tetragonal Cs₃NbO₈ (space group I-42m), on the lattice of Rb3NbO8 | r2SCAN | stiffness matrix element C33: 76.71 GPa | stiffness matrix element C44: 8.98 GPa | Poisson's ratio (Hill): 0.377 | polycrystalline longitudinal elastic wave velocity vl: 4.070 km/s | polycrystalline shear wave velocity: 1.812 km/s | Debye temperature from elastic constants: 238.0 K
trigonal NbCr₃Al₂C₂ (space group P3m1) | r2SCAN | K0: 194 GPa
tetragonal Na₂LiSbSe₄ (space group I-4) | PBEsol | E_form: -0.70 eV/atom
tetragonal Mn₅Fe₂Ni₇ (space group P4/mmm) | MEAM (force field) | minimum optical phonon frequency ω_min at the Γ point (imaginary modes negative): 57.25 cm^-1
orthorhombic ordered MgS₀.₆Te₀.₄ (space group Immm) | HSE06 | computed direct gap Eg,dir: 0.976 eV
orthorhombic HfTa₂C (space group Cmmm), +3% uniaxial strain along [100], other dimensions held | LDA | mean density of states in a window of roughly ±0.2 eV centred on EF: 0.556 states/eV per atom | ⟨vF⟩: 3.924 10⁵ m/s
YAlO3 (space group Pnma), +3% biaxial strain in the (100) plane | LAK | computed direct gap Eg,dir: 6.065 eV
orthorhombic ordered Sn₀.₅Si₀.₅O₂ (space group Pmma) | HSE06 | density: 2.659 g/cm^3 | avg. NN distance rNN: 1.701 Å